Simulation summary

With r²SCAN+rVV10, we obtain for the 197Au Mössbauer spectrum of PdAu2F6 (space group P-1) a quadrupole splitting (Au) of -2.10 mm/s, a field gradient Vzz (Au) of -19.1 ×10²¹ V/m² and a field gradient's asymmetry (Au) of 0.46.

Calculations on substitutional cobalt on the titanium site (CoTi) in Ruddlesden–Popper NaNdTiO₄ (space group No. 129) (in the growth that favours it most) with r²SCAN with HSE06 band edges (remark: further charges may be stable; The perfect crystal gains by a distortion that a defect or a carrier set off in another calculation, so it is probably unstable at 0 K, and these numbers are for the undistorted form) yield a formation energy with Fermi level in mid gap of 0.79 eV.

With r²SCAN+U, we obtain for a chemically disordered alloy of Ca₂Ni₀.₅Co₀.₅WO₆ (space group No. 14) a net spin moment of 0.00 μB/atom.

With r²SCAN, we obtain for the 197Au Mössbauer spectrum of Au1 N4 Ti5 (space group No. 166) a quadrupole splitting (Au) of -2.69 mm/s, a field gradient Vzz (Au) of -25.3 ×10²¹ V/m² and a field gradient's asymmetry (Au) of 0.00.

With r²SCAN+rVV10, we obtain for Cs2OsO2Br4 (space group I4/mmm) a quadrupole coupling size (Os) of 1514 MHz and a highest NQR line (Os) of 757 MHz.

Calculations on CrOCl (space group Pmmn) with r²SCAN with spin–orbit coupling yield an orbital moments (spins along a, Cr) of -0.021 μB.

Calculations on Mg11 Pd4 Pt9 (space group No. 65) with r²SCAN yield a field gradient Vzz (Pd) of 4.23 ×10²¹ V/m².

With r²SCAN with spin–orbit coupling, we obtain for Ag2 Pd1 Pt3 (space group No. 164) a magnetic anisotropy constant of -0.72 MJ/m³ and a magnetic anisotropy energy of -0.42 meV per magnetic atom.

With r²SCAN with spin–orbit coupling, we obtain for Fe2 In1 Pd9 (space group No. 123) an orbital moments (spins along c, Fe) of 0.062 μB and an orbital moments (spins along a, Fe) of 0.062 μB.

With r²SCAN, we obtain for Ca3 Na3 O8 Os1 (space group No. 166) a mean Bader basin volume (Na) of 8.5 Å³, a mean Bader basin volume (Ca) of 12.1 Å³, a mean Bader basin volume (Os) of 9.5 Å³ and a mean Bader basin volume (O) of 16.7 Å³.

Calculations on Cl6 Cu1 K1 V1 (space group No. 5) with r²SCAN with spin–orbit coupling yield a magnetic anisotropy constant of 0.016 MJ/m³ and a magnetic anisotropy energy of 0.012 meV per magnetic atom.

Calculations on Fe3 Ru1 (space group No. 59) with r²SCAN with spin–orbit coupling yield an orbital moments (spins along a, Ru) of 0.007 μB.